DFT results

| Crystal | Symmetry | Theory | Result |
|---|---|---|---|
| TiAl3N4 | Pm | PBEsol | volume 10.9 Å³/atom |
| AsGa2AlN4 | P-4m2 | LDA | softest optical mode frequency at q = 0 (negative if unstable) -171.8 1/cm |